With RPA@r2SCAN, we obtain for barium calcium osmium oxide (BaCaOsO6) (space group P3) an E_mix (ref. Ca2OsO6 and Ba2OsO6, both P-3) of 40.12 meV atom⁻¹.